Computed values

La₃IrAu(110) (No. 63), 11.9 Å thick film
functional: vdW-DF-cx
theoretical bandgap: 0.0 eV

wurtz-stannite Ag₂CdGeS₄, carbon at the germanium position (C_Ge), sublattice concentration 1/4
functional: r2SCAN
lattice parameter a: 7.649 Å
b-axis length: 7.017 Å
c: 6.584 Å
average distance from the dopant site to its 4 nearest neighbors: 1.863 Å
relative change in volume per atom: -3.923 %

SrInGaO4 (Imma)
functional: PBEsol
volume per atom: 14 A^3/atom

Hf3FePt12 (P4/mmm), neutral Pt-on-Hf antisite (site 1 of 2), 32-atom cell
functional: rMS-RPBEl
electronic density of states near the Fermi level (within about 0.4 eV): 0.675 states/eV per atom
spin polarisation of the electronic states near the Fermi level: -12.22 %
maximum site-projected spin moment: 3.586 μ_B

Ba3In2Ge4 (C2/m), Sb substituting for Ge (next to 3 In), 1 in 12
functional: HSE06
substitution energy E_sub: -0.4 eV

Sr2FeAlO6 (P4/mmm)
functional: MS0
remark: doubtful
electronic density of states near the Fermi level (within about 0.4 eV): 0.266 states/eV per atom
spin polarisation of the electronic states near the Fermi level: -42.25 %

Sc₂PTe₂, 2D sheet
functional: SG4
work function φ: 5.4 eV

CoCrP2 (Pmc21)
functional: PBEsol
lowest zone-center optical phonon frequency (negative if imaginary): 185.5 1/cm

La₂RuSi (No. 160)
functional: PBEsol
electronic density of states near the Fermi level (within about 0.2 eV): 1.022 states/eV per atom
mean carrier speed at the Fermi energy: 2.143 10⁵ m/s
single-crystal elastic constant C11: 67.45 GPa
single-crystal elastic constant C12: 73.70 GPa
single-crystal elastic constant C13: 11.25 GPa
single-crystal elastic constant C33: 28.68 GPa

CdZn₅Te₆ (No. 146), gallium at the zinc position (Ga_Zn) (site 3 of 3), sublattice concentration 1/20
functional: vdW-DF-cx
remark: doubtful
total spin magnetic moment of the cell: 0.476 μ_B
maximum site-projected spin moment: 0.112 μ_B

ZrInSn(001) (No. 63), 4.2 Å thick film
functional: r2SCAN
surface formation energy: 1.0 J m-2

ordered Mg₀.₂Cd₀.₈S(11-20) (No. 160), 8.2 Å thick film
functional: r2SCAN
E_vac − E_VBM: 6.3 eV